With transition-state theory on optB88-vdW//r2SCAN+rVV10, we obtain for the reaction [C7H5O]* + Hf(NMe2)4 → NMe2* + [C7H5O]Hf(NMe2)3* (Hf(NMe2)4 = tetrakis(dimethylamido)hafnium) at a full inhibitor layer of benzaldehyde (bound by benzaldehyde → C7H5O* + ½ H2; 2.5 per nm²), less one molecule per cell, on pristine Ru(0001) (1.57 nm² cell, gas at 10 Pa) (remark: not checked against measurements; from a constrained structure, not a true saddle; the product can fall back, so it assumes a further step that takes 1 s; the true top may be higher; with estimated vibrations) a log10 of the net rate per site in s⁻¹ at 150 °C, for this reaction in the absence of competing ones of 3.2, a log10 of the net rate per site in s⁻¹ at 250 °C, for this reaction in the absence of competing ones of -1.2 and a log10 of the net rate per site in s⁻¹ at 350 °C, for this reaction in the absence of competing ones of -4.2.
With transition-state theory on rev-vdW-DF2//r2SCAN+rVV10, we obtain for the reaction O-H* + Ge2H6 → O-GeH2(GeH3)* + H2 on dried a-SiO2 with strained, exposed Si sites and 1.4 free OH/nm² (1.45 nm² cell, gas at 10 Pa) (remark: this method missed its lab check on sticking probabilities; one patch of a glass that a learned potential made; the slab has a lower form; with estimated vibrations) a log10 of the net rate per site in s⁻¹ at 150 °C, for this reaction in the absence of competing ones of -17.5, a log10 of the net rate per site in s⁻¹ at 250 °C, for this reaction in the absence of competing ones of -14.3, a log10 of the net rate per site in s⁻¹ at 350 °C, for this reaction in the absence of competing ones of -12.1 and a log10 of the net rate per site in s⁻¹ at 450 °C, for this reaction in the absence of competing ones of -10.5.